{"formula": "In3CuRu2Zr3(10-11) surface", "sg": "P-62m, #189", "xc": "DFT (r2SCAN)", "specific surface energy [J/m2]": 1.7}
{"formula": "ZrRu2Ge", "sg": "Fm-3m, #225", "xc": "hybrid DFT (HSE06)", "computed band-gap energy [eV]": 0.7}
{"formula": "VTiB4", "sg": "P6/mmm, #191", "xc": "DFT (r2SCAN)", "ρ(300 K) for 8 nm × 8 nm wire from r2SCAN [μΩ·cm]": 21.4}
{"formula": "CuAgSb2Se4", "sg": "C2/c, #15", "xc": "DFT (r2SCAN)", "K0 [GPa]": 28}
{"formula": "Be25MgTe26", "sg": "P3, #143", "case": "temperature: 300", "xc": "Boltzmann equation in r2SCAN", "mean relative phonon linewidth at 300 K (BTE, r2SCAN) [%]": 0.30}
{"formula": "Ag4Sc", "sg": "I4/m, #87", "xc": "DFT (r2SCAN)", "modulus of rigidity [GPa]": 39, "elastic modulus [GPa]": 105}
{"formula": "InBiS2", "sg": "P6_3/mcm, #193", "xc": "Meep, on r2SCAN+rVV10", "wire-grid polarisation extinction ratio for 193 nm light [dB]": 25.0, "wire-grid transmission for the passed polarisation at 193 nm [%]": 28}
{"formula": "alpha-lead dioxide", "sg": "Pbcn, #60", "xc": "DFT (r2SCAN)", "ρ_calc [g/cm3]": 9.66, "decomposition energy ΔEd (compound minus competing phases) [meV/atom]": -44, "cohesive energy [eV atom⁻¹]": 3.80, "experimental value": "density = 9.8 g/cm³ (α (columbite), X-ray); PbO2 (P42/mnm): cohesive energy = 3.34 eV per atom (heats of formation)"}
{"formula": "Au6MgY2", "sg": "I4/mmm, #139", "xc": "DFT (r2SCAN)", "ρ_calc [g/cm3]": 12.82, "decomposition energy ΔEd (compound minus competing phases) [meV/atom]": 35, "cohesive energy [eV atom⁻¹]": 4.12, "total density of states (TDOS) at EF [per eV per atom]": 0.32}
{"formula": "Cs2CaP2O6", "sg": "R-3m", "xc": "hybrid DFT (HSE06)", "computed band-gap energy [eV]": 6.7}
{"formula": "Ti12ZnMgLi2N16", "sg": "P4/mmm, #123", "xc": "DFT (r2SCAN)", "net magnetization [Bohr magnetons per atom]": 0.0}
{"formula": "Ta2Mg5CaO2N6", "sg": "P1, #1", "xc": "DFT (r2SCAN)", "net magnetization [Bohr magnetons per atom]": 0.0}
{"formula": "Bi2InNi3Zr2Y", "sg": "Imm2, #44", "case": "temperature: 300", "xc": "derived from AMSET without the carriers' screening of phonons (r2SCAN's bands fitted to HSE06's, with spin-orbit coupling), and from the phonons' Boltzmann equation (r2SCAN+rVV10)", "figure of merit zT at 900 K and optimal electron doping, with κl scaled from its 300 K value": 1.44}
{"formula": "Sc3As2S", "sg": "P6_3/mmc, #194", "xc": "DFT (r2SCAN)", "ΔHf [eV atom⁻¹]": -1.8}
{"formula": "Al2Ga3InMg2Li2Te8", "sg": "P2_1, #4", "xc": "r2SCAN+rVV10", "net magnetization [Bohr magnetons per atom]": 0.0}
{"formula": "MnRu4Ga2Ge6", "sg": "I4122", "case": "double counting: fixed, bands: r2scan, kelvin: 600", "xc": "r2SCAN+DMFT at 600 K with a fixed double counting, paramagnetic, with an assumed rate for phonons", "DMFT resistivity at 600 K [μΩ·cm]": 554}